Calculated properties

optB88-vdW predicts that PtSi4C4Sn in P3m1 (remark: doubtful: it includes the strain energy of another functional's geometry) has a formation energy of 0.01 eV per atom.
DFT (LDA) predicts that Na3LiH4 in Pm-3m has a bulk modulus of 30 GPa.
SevenNet-l3i5+D3(BJ) (machine-learned potential) gives M-fergusonite lutetium niobate a formation energy of -3.17 eV per atom.
hybrid DFT (HSE06) predicts that RbKNaAs in P63mc (using the RbKNaSb cell parameters) has a calculated band gap of 0.39 eV.
AFQMC predicts that HgZnTe2 in R3m has a cohesive energy of 2.032 eV/atom.
hybrid DFT (HSE06) gives ScHfZn4 in P4/mmm a calculated band gap of 0.00 eV.
DFT (PBEsol) gives W3Mo3Rh2 in P-4m2 a bulk modulus of 296 GPa.
HSE03 predicts that HgLaScCd in F-43m has a calculated band gap of 0.00 eV.